Computed values

- ordered TiBr<sub>0.5</sub>Cl<sub>1.5</sub> [Pmn2<sub>1</sub>]: DFT-HSE06 theoretical layer band gap 2.64 eV
- Ba5Hf4S13 [I4/mmm]: r2SCAN+rVV10 formation energy -2.2 eV/atom
- Ca<sub>4</sub>LaO(BO<sub>3</sub>)<sub>3</sub> [Cm], yttrium on the calcium site (Y<sub>Ca</sub>), crystallographic site 4b, atomic coordinates (0, 0.11, 0): DFT-HSE06 (remark: further charges may be stable) transition level above valence band (+1/-1) 5.36 eV, transition level below conduction band (+1/-1) 0.70 eV
- rock-salt HoSe [Fm-3m], (110) surface, ending in HoSe over HoSe: DFT-r2SCAN tensile surface stress averaged over directions 1.3 N/m
- LiMo2SbO8 [C2/c], (001) surface, ending in half a plane of LiO2 over O: DFT-r2SCAN tensile surface stress averaged over directions 0.0 N/m
- C30H34Co2N4O8 [P-1]: r2SCAN+rVV10 exfoliation energy 15.1 meV/Å², exfoliation energy 22 meV/atom, layer ionisation energy 4.45 eV, layer electron affinity 2.77 eV
- Sc4SbTe3 [I4/mmm], (100) surface, ending in Sc4SbTe3 over Sc4SbTe3: r2SCAN+rVV10 tensile surface stress averaged over directions 1.4 N/m
- ullmannite-type IrSbSe [P213], Se vacancy: r2SCAN with HSE06 band edges (remark: further charges may be stable) unpaired electrons (charge +2) 0.00, unpaired electrons (charge +1) 1, unpaired electrons (charge 0) 0.00, unpaired electrons (charge -1) 1
- La<sub>5</sub>O<sub>2</sub>NS<sub>4</sub> [C2/m], missing lanthanum atom (V<sub>La</sub>), atomic position 4i: 0.27, 0, 0.21: DFT-HSE06 transition level above valence band (-1/-3) 0.59 eV, transition level below conduction band (-1/-3) 1.69 eV
- LaTi2O5 [Pmmn]: DFT-r2SCAN energy above hull 62 meV/atom, cohesive energy 6.87 eV/atom, density 4.85 g/cm³
- Hf3Ge [P42/n], (001) surface, ending in Ge (out of HfGe) over Hf (out of HfGe), Hf, 2 Hf, Hf and HfGe: DFT-r2SCAN tensile surface stress averaged over directions 2.0 N/m
- YNi<sub>2</sub>Al<sub>3</sub> [P6/mmm], (11-20) surface plane, terminated by a half layer of Al, with Y<sub>3</sub>Ni<sub>2</sub>Al beneath: DFT-r2SCAN work function 3.9 eV
- BaAg<sub>2</sub>O<sub>2</sub> [I4<sub>1</sub>/amd], potassium on the barium site (K<sub>Ba</sub>): DFT-HSE06 transition level above valence band (0/-1) 0.06 eV, transition level below conduction band (0/-1) 3.00 eV
- NiMnSe2 [P-3m1], (10-10) surface, ending in Se over NiMn, from the bulk band edges: DFT-HSE06 ionization energy 5.9 eV
- cubic AlSb, aluminum self-interstitial (Al<sub>i</sub>): DD-RSH-CAM (remark: further charges may be stable) transition level above valence band (+1/0) 1.77 eV, transition level below conduction band (+1/0) 0.04 eV
- InGaZnO<sub>4</sub> [P2/m], interstitial hydrogen atom paired with a missing gallium atom (H<sub>i</sub>–V<sub>Ga</sub>), ordered arrangement of the alloy atoms: DFT-r2SCAN (remark: the host may rearrange around v_Ga–H_i(0)) metastable transition level above valence band (0/-1) 0.32 eV
- InAl3N4 [Cm], Al migration by the interstitial mechanism, charge: 3, path: the easiest: HSE06 on a learned potential's paths migration barrier 1.21 eV
- In<sub>4</sub>Sb<sub>3</sub>Se [I-42m], (001) surface plane, terminated by a half layer of In, with SbSe beneath: r2SCAN+rVV10 work function 4.4 eV
- Zn3Mo2O9 [P21/m], Mo on Zn's site, site 2e at 0.35 0.25 0.2: DFT-HSE06 (remark: further charges may be stable) transition level above valence band (+4/+3) 0.22 eV, transition level below conduction band (+4/+3) 4.27 eV, transition level above valence band (+3/+2) 1.12 eV, transition level below conduction band (+3/+2) 3.37 eV, transition level above valence band (+2/+1) 2.36 eV, transition level below conduction band (+2/+1) 2.13 eV
- Ag2ZnSiS4 [Pmn21], Al on Zn's site: DFT-HSE06 transition level above valence band (+1/0) 2.50 eV, transition level below conduction band (+1/0) 0.04 eV
- Al<sub>5</sub>As<sub>3</sub>S<sub>3</sub> [Pmm2], interstitial hydrogen atom (H<sub>i</sub>), at the defect's most favorable μ limit: r2SCAN with HSE06 band edges (remark: further charges may be stable) formation energy with Fermi level at valence band top (charge +1) -0.03 eV, formation energy with Fermi level at valence band top (charge -1) 2.81 eV
- GeSi2S6 [C2/c], (11-1) surface, ending in S over S and SiS, from the bulk band edges: DFT-r2SCAN ionization energy 6.3 eV
- diamond cubic Si [Fd-3m], As on Si's site next to interstitial C: DFT-HSE06 (remark: at or just beyond a band edge in HSE06) transition level above valence band (+2/+1) -0.09 eV, transition level below conduction band (+2/+1) 1.23 eV
- α-quartz GeO<sub>2</sub> [P3<sub>1</sub>21], phosphorus on the germanium site paired with hafnium on the germanium site (P<sub>Ge</sub>–Hf<sub>Ge</sub>): DFT-HSE06 binding energy (positive if they attract) (Fermi level at the host's own trapped hole's level) 0.19 eV, binding energy (positive if they attract) (Fermi level at mid-gap) 0.36 eV, binding energy (positive if they attract) (between neutral defects) 0.36 eV